## MgSn2Sb2 (space group Cmc2_1)
DFT (PBEsol) results
incompressibility: 36 GPa

## Na2YAuI5Br (space group P1)
PET-OMat-S (machine-learned potential) results
incompressibility: 11 GPa

## ordered PdAl0.75In1.25 (space group P-43m)
PET-OMAD-S (machine-learned potential) results
incompressibility: 93 GPa

## Zr2Co2FeNi (space group C2/m)
EAM (force field) results
incompressibility: 170 GPa

## Cs3AuBr2 (space group I4/mmm)
PET-MAD-S 1.6+D3(BJ) (machine-learned potential) results
incompressibility: 12 GPa

## MoNiAl2 (space group Fm-3m)
hybrid DFT (HSE06) results
incompressibility: 170 GPa

## TaW2MoAs4 (space group Amm2)
DFT (PBEsol) results
incompressibility: 206 GPa

## Co4Ti3Mn (space group Im-3m)
DFT (PBEsol) results
incompressibility: 191 GPa

## Sn2Si3Ge3 (space group Cm)
hybrid DFT (HSE06) results
incompressibility: 72 GPa

## YSc2AlInN5 (space group Cm)
DFT (PBEsol) results
incompressibility: 189 GPa

## SrMgMnPt2 (space group I-4m2)
DFT (PBEsol) results
remark: not the ground state
incompressibility: 87 GPa

## Pb3Bi2S6 (space group R-3m)
rVV10 results
incompressibility: 45 GPa

## BAl2P2Sb (space group P3m1)
PET-MAD-S 1.6 (machine-learned potential) results
incompressibility: 84 GPa

## Hf2Zr4Ga3O3 (space group P1)
DFT (PBEsol) results
incompressibility: 153 GPa

## Co3NiMn4 (space group Im-3m)
DFT (PBEsol) results
incompressibility: 201 GPa

## Sr4Zr3PbO12 (space group Im-3m)
DFT (PBEsol) results
incompressibility: 155 GPa